First-principles data

The (100) surface of TiV2N (P4/nmm) (9.0 Å film) was studied in r²SCAN+D3(BJ)-ATM, where its work function equals 3.50 eV. Within r²SCAN+D3(BJ), a 2D form of MoReSe$_{4}$ (Pmmn, No. 59) (4 layers) is found to have a work function of 4.34 eV. Within vdW-DF3-opt1, the (010) surface plane of BaAsF (C2/m, No. 12) (4.5 Å film) is found to have a work function of 2.95 eV. A (110) surface slab of CaYPt$_{2}$ (about 10 Å thick (on the ordered crystal's own axes), with Cd for the outermost Ca) was studied in HISS, where its work function equals 3.63 eV. Within HISS, the (001) surface plane of V$_{4}$Pd$_{5}$ (I4/mmm, No. 139) (7.4 Å film) is found to have a work function of 4.29 eV. The (110) surface plane of MgTiZn$_{2}$ (Fm$\bar{3}$m, No. 225) (11.1 Å film) was studied in r²SCAN+D3(BJ), where its work function equals 4.41 eV. The (11$\bar{2}$0) surface plane of PdTe (R3m, No. 160) (16.6 Å film) was studied in vdW-DF-cx, where its work function equals 4.77 eV. The (010) surface plane of ZrPdSn (Pnma, No. 62) (9.0 Å film) was studied in DFT (r2SCAN), where its work function equals 4.37 eV.